We ran DFT-r2SCAN on a nitrogen-on-boron antisite defect (NB) in hexagonal BN (q=+2, -6m2 (D3h) site symmetry, expt. lattice) and found that its interatomic distance d_N–N from the defect N, averaged over 3 adjacent N atoms is 1.348 Å and its total magnetic moment (spin contribution) is 0 μB.